Simulation summary

According to r2SCAN ΔSCF on r2SCAN+rVV10 geometries, a C atom (in C4H10AlO; bonded to 3 H and C; one of 2 alike) of the adsorbed product of the step O-H* + AlMe2(OiPr) → O-AlMe(OiPr)* + CH4 on α-cristobalite SiO2(101) with 4.9 single silanols per nm² (coverage 0.61 per nm²) (remark: not checked against measurements; the product may have lower forms) has a C 1s BE shift from gas-phase Al(CH3)2(OiPr) (reference atom: C bonded to 3 H and C) of -0.42 eV, an initial-state part of the C 1s shift (relative to C bonded to 3 H and C in gaseous AlMe2(OiPr)) of 0.27 eV and a final-state (screening) part of the C 1s shift (relative to C bonded to 3 H and C in gaseous AlMe2(OiPr)) of -0.69 eV.